First-principles data

Q: What does DFT-r2SCAN give for Sr2Pd2FeRuGe4 (space group C222) (remark: doubtful)?
A: The ΔHf is -0.56 eV atom⁻¹.